* HfZrTa<sub>2</sub>Te<sub>8</sub> (space group P-3m1), S replacing Te (S<sub>Te</sub>) (site 1 of 4), sublattice concentration 1/24: r2SCAN+D3(BJ) substitutional energy -0.99 eV
* Cr<sub>4</sub>N (space group Fdd2): HSE density of states within about 0.2 eV of the Fermi energy 0.572 states/eV per atom